gas-phase ion-pair formation e⁻ + MoCl(PMe3)2 → Mo(PMe3)2⁺ + Cl⁻ + e⁻
functional: B2GP-PLYP-D3(BJ)//ωB97X-D3(BJ)
remark: not checked against measurements
0 K thermochemical threshold energy: 5.48 eV

(CH₃)₃CNH* dissociation to (CH₃)₃CN* + H* over the hexagonal MoSi₂(10-11) surface with Si termination
functional: rev-vdW-DF2
remark: not checked against measurements
reaction energy relative to isolated adsorbed species, without coadsorbate interactions: -0.01 eV

initially bare Cu(111), after adsorbing 9.1 Br per nm², removal of one surface atom as CuBr(g), 0.66 nm² cell
functional: rev-vdW-DF2//r2SCAN+rVV10
remark: not checked against measurements; a rebuilt layer, which a real surface needn't reach; an upper bound
E_rem, lowest value among the sites found, any ligands sourced from the surface: 1.62 eV

InGaZnO₄ in the amorphous state, Zn atom (bonded to 4 O; 3.94 Å from the defect) at an O vacancy holding two H (charge 0; as two H on metals; the missing O was bonded to 1 In, 1 Ga and 1 Zn; nearest metals Ga at 1.9 Å, Zn at 2.3 Å, In at 2.5 Å, Ga at 2.8 Å and Ga at 3.1 Å)
functional: r2SCAN
remark: such values missed their lab check; a learned potential made the glass; includes a lasting rearrangement of the glass; the sign means little, as η is near 1
⁶⁷Zn C_Q: -16.1 MHz
η (EFG): 0.96

a single Co adatom on monolayer 1T-HfS2
functional: transition-state theory on r2SCAN+rVV10
remark: this method missed its lab check on barriers; may depend on the cell and k-mesh; assumes that the spin changes freely along the path
rate constant k_hop(25 °C) per path, easiest direction: 0.023 s⁻¹
rate constant k_hop(100 °C) per path, easiest direction: 18 s⁻¹
rate constant k_hop(250 °C) per path, easiest direction: 35000 s⁻¹
rate constant k_hop(400 °C) per path, easiest direction: 2.3e+06 s⁻¹

gas-phase ion-pair formation e⁻ + AlCl2(OEt) → AlCl(OEt)⁺ + Cl⁻ + e⁻
functional: B2GP-PLYP-D3(BJ)//ωB97X-D3(BJ)
remark: not checked against measurements
0 K thermochemical threshold energy: 8.70 eV

heavily niobium-doped In₂O₃ (Ia-3) with 6.25% indium-site substitution (1.9×10²¹ cm⁻³), charge-neutral periodic doping, site bonded to 6 oxygen atoms, cell fixed to the undoped r2SCAN lattice, dopant site symmetry 2, no spin-orbit interaction
functional: LAK on r2SCAN geometries
remark: the same calculation in HSE06 missed its lab check; another form is close in energy, and other methods may prefer it
Burstein–Moss shift of the undoped host at the same electron concentration in the rigid-band approximation: 1.680 eV
optical mass for the same number of electrons added to the frozen bands of the undoped host: 0.463 m_e
unscreened intraband plasma energy ħω_p of the dopant-free host with the Fermi level rigidly shifted to the same electron density: 2.39 eV

heavily doped β-Ga₂O₃ (C2/m) in which Sn occupies 1.67% of the Ga positions (N_Sn = 6.3×10²⁰ cm⁻³), periodic supercell, dopant charge state q = 0, site next to 6 O, undoped r2SCAN cell parameters, site point group m, SOC not included
functional: LAK on r2SCAN geometries
remark: the same calculation in HSE06 missed its lab check
Burstein–Moss shift of the undoped host at the same electron concentration in the rigid-band approximation: 0.828 eV
optical mass for the same number of electrons added to the frozen bands of the undoped host: 0.393 m_e
unscreened intraband plasma energy ħω_p of the dopant-free host with the Fermi level rigidly shifted to the same electron density: 1.49 eV

gas-phase reaction BiH2(OH) → BiH2 + OH
functional: r2SCAN-D4//PBE0-D3(BJ)
remark: not checked against measurements
bond-breaking enthalpy at 298 K: 273.5 kJ mol⁻¹

amorphous Al2O3 with 7.2 OH per nm², reaction O-[C2H6ClSi]* + MoO2Cl2 → O-MoO2Cl* + [C2H6ClSi]Cl at a full inhibitor layer of dichlorodimethylsilane (bound by SiMe2Cl2 + H* → SiC2H6Cl* + HCl; 3.6 per nm²), 1.11 nm² cell, gas at 10 Pa
functional: transition-state theory on r2SCAN+rVV10
remark: not checked against measurements; one patch of a glass that a learned potential made; the slab has a lower form; with estimated vibrations
Arrhenius activation energy for reaction from the adsorbed state (400 °C): 2.03 eV
log10 of the prefactor of the reaction from the adsorbed state in s⁻¹ at 400 °C: 12.4
decadic logarithm of the rate coefficient in s⁻¹ for reaction out of the adsorbed state at 400 °C: -2.8
log10 of the back-reaction rate constant in s⁻¹ at 400 °C: 8.5
log10 of the reaction probability per surface collision at 400 °C: -17.0

gaseous Ti(SiCl3)Cl3, name: trichloro(trichlorosilyl)titanium
functional: binary-encounter-Bethe (BEB) theory on Hartree-Fock orbitals with an ωB97M-V threshold
remark: not checked against measurements; Hartree-Fock's electronic state may differ from DFT's
maximum total electron ionization cross section σ_max: 22.7 Å²
electron impact energy at maximum σ_ion: 73 eV

amorphous indium gallium zinc oxide with an atomic ratio of In:Ga:Zn = 1:3:2, Ga atom (bonded to 4 O at 1.84 to 1.91 Å), non-defective cell, melt-quench realization 3
functional: HSE06 on r2SCAN geometries
remark: such values missed their lab check; a learned potential made the glass
⁷¹Ga QCC (C_Q): 9.0 MHz

isolated neutral Ne–Zr diatomic system, lowest unrestricted SCF solution located
functional: scalar-relativistic r2SCAN
N_α − N_β at R = 2 Å: 4
N_α − N_β at R = 2.2 Å: 4
N_α − N_β at R = 2.4 Å: 4
N_α − N_β at R = 2.6 Å: 4
N_α − N_β at R = 2.8 Å: 4

In solute atom at the Σ9 (221) symmetric tilt grain boundary about the [1-10] axis in body-centred cubic Mo, 1 solute atom per 0.89 nm²
functional: r2SCAN
remark: this method missed its lab check
impurity segregation energy from substitutional solution in bulk molybdenum, energetically most favourable site (negative if bound): -1.26 eV

surface reaction Al(CH₃)₃(ads) + IrF₆(ads) → Al(CH₃)₃F(ads) + IrF₅(ads) on Al/Ir-terminated IrAl(110)
functional: RPBE//rev-vdW-DF2
remark: a bond is so stretched that an adsorbate may be little more than its pieces; the surface itself rearranges; the barrier may be far too high, as the path may not begin at the reactant's lowest pose; only an estimate, as no saddle converged
activation barrier from reactants adsorbed at infinite separation: 0.83 eV

the reaction Ru(acac)3* + O* → Ru(CH3C(O)CHC(CH2)O)(acac)2* + OH* on Ru(10-11), acac: acetylacetonate
functional: RPBE//rev-vdW-DF2
remark: close to its periodic image, so may depend on the cell's size; the barrier may be too low, as DFT didn't follow the whole path
activation barrier from reactants adsorbed at infinite separation: 0.90 eV

amorphous In-Ga mixed oxide with a molar In-to-Ga ratio of 2:1, 12 O atoms (those within 4 Å of the defect) at an O vacancy (charge +2; the missing O was bonded to 2 In and 1 Ga; nearest metals Ga at 1.8 Å, In at 2.5 Å, In at 2.6 Å, In at 2.9 Å and In at 3.4 Å)
functional: r2SCAN
remark: not checked against measurements; a learned potential made the glass; includes a lasting rearrangement of the glass; without the cell's charged background, about 0.2 eV higher per unit of positive charge
mean O 1s ΔBE (initial state, same atoms, defective minus defect-free): 0.19 eV

amorphous Al2SiO5, reaction Si-O + H2O → Si-OH + H-O of one molecule with one Si-O bond, at one 1.6 Å bond picked as typical, with the attacked Si bonded to 4 O, and the leaving O to 2 Si at an angle of 137° to the bond
functional: transition-state theory on r2SCAN+rVV10
remark: not checked against measurements; a learned potential made the glass; other bonds change too; may be several orders of magnitude too high; the search is unsure in glasses with a metal; rough, as the saddle's unstable mode wasn't resolved; the attacked bond doesn't fully break; a higher saddle may lie on the way; no tunnelling or back reaction
base-10 logarithm of the per-bond reaction rate in s⁻¹ under equilibrium with the gas phase (p = 1 bar, T = 25 °C): -25.2

the reaction BHCl* → BH* + Cl* on Co(0001)
functional: optB88-vdW//rev-vdW-DF2
remark: not checked against measurements
reaction energy relative to isolated adsorbed species, without coadsorbate interactions: -0.32 eV

Ge(100)-(2×1), with one F on each dimer atom, etch step (*Ge)2GeF2 + HF(g) → (*Ge)GeF3 + *GeH (HF breaking the Ge-Ge back bond; once the site has reacted with 1 F2), 1.28 nm² cell
functional: r2SCAN+rVV10
r(Ge–F) (newly formed bond, product): 1.76 Å
r(Ge–H) (newly formed bond, product): 1.53 Å

Al_Si in an amorphous-SiO₂ stack between W(110) electrodes carrying 1.8×10¹⁴ additional O per cm², interface 1, a-SiO₂ side, 3.0 Å from the electrode's surface plane, site bonded to 4 O, 8.8×10¹³ /cm²
functional: r2SCAN
remark: one site in one model; includes another atom's leaving its site; includes a wider rearrangement of the stack; another form of the defect shifts it differently; only its sign was checked against measurements
ΔSBH for electrons (positive = increase in effective work function): 0.37 eV

zincblende gallium(III) arsenide (F-43m, #216), Asᵢ, charge 0, spin 1/2, about Cs symmetry, nucleus: As with 4 Ga at 2.42 to 2.46 Å, 4.03 Å from the atom with the most spin, mean of 2 alike
functional: r2SCAN on HSE06 geometries
⁷⁵As nuclear quadrupole coupling constant: -13.1 MHz
spin-up minus spin-down electron count in the atom's Voronoi cell: 0.011 electrons

the reaction CH2C(CH)O* + O* → CH2C(C)O* + OH* on Rh(111)
functional: RPBE//rev-vdW-DF2
remark: not checked against measurements
reaction energy relative to isolated adsorbed species, without coadsorbate interactions: 0.26 eV

α-silicon nitride (P31c, #159), Znᵢ, chemical potentials referenced to the elemental phases
functional: HSE06
remark: a lower state may be missing; the guest may have taken a host atom's site; not checked against measurements
ΔE_f(q = -3) with the Fermi energy at the VBM: 20.15 eV
ΔE_f(q = -4) with the Fermi energy at the VBM: 25.80 eV

gas-phase reaction MoOCl4 + B(OH)(OSiH3)2 → MoO(OB(OSiH3)2)Cl3 + HCl, second reactant: a molecular model of boron's hydroxyl; surface modeled: silica
functional: ωB97M-V//ωB97X-D3(BJ)
remark: not checked against measurements
enthalpy of reaction at 298 K: -14.1 kJ mol⁻¹
Gibbs free energy of reaction at 100 °C and 1 bar: -2.3 kJ mol⁻¹
Gibbs free energy of reaction at 200 °C and 1 bar: 1.9 kJ mol⁻¹
Gibbs free energy of reaction at 300 °C and 1 bar: 6.2 kJ mol⁻¹
Gibbs free energy of reaction at 400 °C and 1 bar: 10.6 kJ mol⁻¹

In₂O₃ in the amorphous state, O atom (bonded to 3 In; 3.95 Å from the defect) at an O vacancy (charge +2; the missing O was bonded to 3 In; nearest metals In at 2.1 Å, In at 2.1 Å, In at 2.3 Å, In at 3.5 Å and In at 3.6 Å)
functional: HSE06 on r2SCAN geometries
remark: such values missed their lab check; a learned potential made the glass; includes a lasting rearrangement of the glass
¹⁷O quadrupolar coupling constant C_Q: 5.52 MHz

AgZr₅Sb₃ (P6₃/mcm, #193), r²SCAN geometry
functional: r2SCAN
areal ballistic conductance for transport normal to the (0001) plane: 0.397 ×10¹⁵ S/m²
areal ballistic conductance for transport normal to the (10-10) plane: 0.211 ×10¹⁵ S/m²
areal ballistic conductance for transport normal to the (11-20) plane: 0.213 ×10¹⁵ S/m²
areal ballistic conductance for transport normal to the (10-11) plane: 0.350 ×10¹⁵ S/m²

gas-phase protolysis Pt(CH3)2(cod) + CH3OH → Pt(CH3O)(CH3)(cod) + CH4, cod: 1,5-cyclooctadiene
functional: ωB97X-D3(BJ)
entropy of the singlet transition state relative to the separated reactants at 298 K and 1 bar: -177.8 J/(mol K)
ZPE correction to the singlet barrier height measured from the isolated reactants: -6.0 kJ mol⁻¹

C (carbon) (Fd-3m, #227), nearest-neighbor Ge_C–O_C pair, most stable geometry for each charge state
functional: HSE06
change in defect formation energy at -1.5% volumetric strain under hydrostatic deformation, charge state 0: 547 meV
change in defect formation energy at +1.5% volumetric strain under hydrostatic deformation, charge state 0: -535 meV
E_f(ε) − E_f(0) for charge state q = 0, biaxial strain ε = -2% in the (001) plane, most favorable orientation: 645 meV
E_f(ε) − E_f(0) for charge state q = 0, biaxial strain ε = +2% in the (001) plane, most favorable orientation: -1544 meV
E_form(ε = -1%) − E_form(ε = 0), uniaxial σ ∥ [110], q = 0, lowest-energy orientation: 68 meV
E_form(ε = +1%) − E_form(ε = 0), uniaxial σ ∥ [110], q = 0, lowest-energy orientation: -497 meV

loss of one Cl atom from adsorbed AlH₃Cl to the Al/Rh-terminated RhAl(110) surface, leaving AlH₃* and Cl*
functional: optB88-vdW//rev-vdW-DF2
remark: this method puts whole depositions too far uphill
reaction energy relative to isolated adsorbed species, without coadsorbate interactions: 0.29 eV

Al-substituted R3m InGaZnO₄ (Zn-site fraction 6.25%, dopant density 7.7×10²⁰ cm⁻³), Ga and Zn ordered into separate layers, periodic impurities in the neutral charge state, lattice vectors from r2SCAN before doping, SOC off
functional: TASK on r2SCAN geometries
remark: the same calculation in HSE06 missed its lab check
theoretical ΔE_g on doping (host-like band edges): 0.011 eV

interstitial O at the Σ3 (112)[1-10] symmetric tilt grain boundary in CsCl-type RuAl, one solute atom per 0.87 nm²
functional: r2SCAN
remark: not checked against measurements; the host has moments that may be an artifact
free-surface minus interface segregation energy per solute atom (Rice-Wang, negative = embrittling), with the solute at its as-cleaved surface site: -1.82 eV
change in work of separation per unit area (solute left in its as-cleaved position): -0.33 J/m²
E_FS^seg (interstitial site in bulk RuAl, solute unmoved by the cleavage, negative = binding): -2.43 eV